First-principles data

According to PBEsol, orthorhombic ordered Ta₀.₅Nb₀.₅P (space group #44) has a density of states within about 0.2 eV of the Fermi level of 0.183 states/eV per atom and a mean Fermi velocity of 3.609 10⁵ m/s.
According to MACE-MPA-0 (machine-learned potential), cubic ZrIr₄Zn (space group #216) (P = 6 GPa) has a volume of 16.0 Å³/atom.
According to r2SCAN+rVV10, monoclinic ordered In₂S₁.₅Te₁.₅ (space group #12) ((100)-plane biaxial strain: +1%) has a lattice constant a of 19.79 Å, a lattice constant b of 4.004 Å, a lattice constant c of 7.132 Å, a density of 5.548 g/cm³, a mean distance to the nearest neighbour of 2.674 Å and a shortest distance from Te to its first shell of neighbours of 2.809 Å.
At the HSE06 level, trigonal Cd₅ZnS₆ (space group #156) ((0001)-plane biaxial strain: +0.5%) shows a calculated band gap of 2.36 eV.